First-principles data

| formula | space group | case | functional | result |
|---|---|---|---|---|
| Cd2SSe | P-4m2, no. 115 | +2.4% [100]/[001] shear strain | MACE-MPA-0 (machine-learned potential) | lowest optical phonon frequency at Γ (imaginary shown as negative) 43.22 cm^-1 |
| BaPbTi2O6 | P4/mmm | at 5 GPa | GGA-PBEsol | lattice parameter along the a axis 3.915 Å; c lattice constant 7.819 Å; density ρ 7.430 g/cm3; mean nearest-neighbour (NN) spacing 2.112 Å; minimum first-shell coordination distance d_min of Ti 1.933 Å; longest Ti bond length in the first coordination shell 1.977 Å |
| NbZr3N4 | Cmmm, no. 65 | - | GGA-PBEsol | average volume per atom 11.4 A^3/atom |
| GaInNAs | R3m, no. 160 | - | PET-MAD-S 1.6 (machine-learned potential) | formation energy 0.10 eV/atom |
| rock-salt tin monoselenide | - | +1.6% biaxial strain in (001), no Poisson relaxation | GGA-PBEsol | total energy per atom referenced to zero strain 5.745 meV per atom; average in-plane stress (tensile positive) 2.289 GPa |
| PdNaCsI2Br4 | I-4m2, no. 119 | under 1.5 GPa pressure | r²SCAN | lattice parameter along the a axis 8.174 Å; c lattice constant 8.700 Å; density ρ 4.775 g/cm3; mean nearest-neighbour (NN) spacing 2.813 Å; minimum first-shell coordination distance d_min of Na 3.643 Å; longest Na bond length in the first coordination shell 3.643 Å |
| Zn2Cd2S3Se | P3m1, no. 156 | (0001)-plane biaxial strain: +1% | MACE-MPA-0 (machine-learned potential) | average volume per atom 24.4 A^3/atom |
| Rb2K3Cl5 | C2/m | +1% biaxial strain in the (001) plane | GGA-PBEsol | longest Rb bond length in the first coordination shell 3.374 Å; perpendicular strain ε⊥ along the (001) normal -0.859 % |